Simulation summary

[DD-PBE0 on HSE06 geometries] monoclinic hafnium dioxide (P2₁/c, monoclinic), Sc(Hf)–W(Hf), charge -1, spin 1, about C1 symmetry, nucleus: O with 2 Hf at 2.04 to 2.10 Å and 1 W at 2.06 Å, 2.06 Å from the atom with the most spin: Fermi contact hyperfine coupling a_iso of ¹⁷O = 2.22 MHz, anisotropic ¹⁷O hyperfine coupling constant b (A∥ = a + 2b) = -2.98 MHz, ¹⁷O quadrupole coupling constant = -2.86 MHz, integrated spin magnetization in the atom's Voronoi volume = 0.085 electrons
[HSE06] m-zirconium oxide, point defect Sc(Zr), charge +1, spin 1, about C1 symmetry, nucleus: O with 3 Zr at 2.06 to 2.14 Å, 2.73 Å from the atom with the most spin (remark: a lower, rearranged state exists): Fermi contact hyperfine coupling a_iso of ¹⁷O = -2.22 MHz, anisotropic ¹⁷O hyperfine coupling constant b (A∥ = a + 2b) = -3.29 MHz, ¹⁷O quadrupole coupling constant = 0.73 MHz, electric field gradient asymmetry parameter = 0.78, integrated spin magnetization in the atom's Voronoi volume = 0.035 electrons, atomic s spin population ρ_s (PAW sphere) = 0.001 electrons